Simulation summary

We ran rev-vdW-DF2 on the reaction SiHSiH* → 2 SiH* on Rh(100) (remark: this method missed its lab check; an adsorbate has partly split) and found that its barrier height from the adsorbed reactant to the transition state is 1.12 eV.